Computed values

monoclinic Tl2CSe2S (Cc); PET-OMat-S (machine-learned potential) (remark: doubtful: it relaxed to a cell whose proportions differ from the given one's by over 8%); average volume per atom 30 Å^3/atom
ZrTiN2 (P-3m1), (10-10) surface, 6.3 Å film; LDA; vacuum work function 4.1 eV
tetragonal ordered Ge0.8Si0.2 (I41/amd), (101)-oriented surface, H-terminated 11.8 Å slab; r2SCAN+rVV10+SOC (remark: doubtful: it includes the strain energy of another functional's geometry); γ (relative to bulk and molecular H2) 0.408 J m⁻²
tetragonal Ti6CN2 (P42/mnm), (001)-oriented surface, 4.6 Å thin film; HSE06 (remark: doubtful: it includes the strain energy of another functional's geometry); surface energy γ 2.9 J m⁻²
Mg7CuO8 (P4/mmm), neutral Mg-on-Cu antisite, 64-atom cell, from the pure elements; LDA (remark: doubtful: it includes the strain energy of another functional's geometry); ΔE_f -4.4 eV
tetragonal ordered Sc0.8Al0.2N (I4/m); r2SCAN; lattice parameter along the a axis 6.988 angstrom; cell parameter along the c axis 4.461 angstrom
tetragonal Nb4RhPt3 (P4/mmm), (110)-oriented surface, 9.9 Å thin film; r2SCAN+SOC (remark: doubtful: it includes the strain energy of another functional's geometry); surface energy γ 2.6 J m⁻²
Mn3Pd4In (I4/mmm), Cd substituting for In, 1 in 4; r2SCAN; DOS within ~0.4 eV of E_F 0.333 states/eV per atom; spin polarisation near the Fermi level 1.59 %; total spin moment m_s of the cell 0.191 Bohr magnetons; largest single-site spin moment (m_max) 4.313 Bohr magnetons